r2SCAN, against HSE06's band edges run on NaCuMgTe2 in P3m1, interstitial H finished: EC − ED = 1.58 eV, defect acceptor level above the valence band edge = 0.32 eV, ionisation energy of the defect's deepest level with respect to the closer band edge = 0.32 eV, formation energy of H_i⁺ at the VBM = 1.42 eV
DFT-r2SCAN run on Ti2TaN3 in C2/m finished: density ρ = 8.92 g/cm^3, energy above the lowest-energy combination of other phases = 92 meV per atom, cohesive energy Ec = 6.94 eV per atom, total density of states (TDOS) at EF = 0.42 per eV per atom
DFT-r2SCAN run on Al9AgP4Se8 in C2, no. 5 finished: atomic volume = 23.2 Å3/atom
DFT-HSE06 run on ReBa2CsO6 in P21/c, no. 14 finished: theoretical minimum direct band gap = 3.56 eV
DFT-HSE06 run on W7S22 in P1, no. 1 finished: theoretical E_gap = 2.03 eV
a learned potential, on a structure that the potential relaxed and DFT didn't run on Sr5Ir2IF in I4/mcm finished: mean atomic volume of the structure optimised with a machine-learned potential and not with DFT = 28.92 Å3/atom, MLIP formation energy (MLIP-relaxed structure, no DFT relaxation) = -1.010 eV per atom, MLP-predicted formation energy with respect to competing phases for a structure relaxed by the MLP only, without DFT = 146 meV per atom
DFT-r2SCAN run on (1-20)-oriented Zn12Mg12Tl2Te13Se13 surface in P1, no. 1 finished: surface energy = 0.45 J m⁻²
DFT-r2SCAN run on Al2Zr2BaO in P4/mmm, no. 123 finished: heat of formation = -1.10 eV per atom
r2SCAN+rVV10 run on AlZn8Mg7OF31 in Cm, no. 8 finished: shear modulus μ = 42 GPa, Young's modulus = 113 GPa
DFT-r2SCAN run on Bi5Ir3Mo12O48 in R3 finished: atomic volume = 20.3 Å3/atom
r2SCAN+rVV10 run on (001)-oriented MgBi2Te4 surface in Cmc21, no. 36 finished: surface energy = 0.23 J m⁻²
DFT-PBEsol run on MgZnAlO2(BO3) in Pbam finished: density ρ = 4.22 g/cm^3, energy above the lowest-energy combination of other phases = 45 meV per atom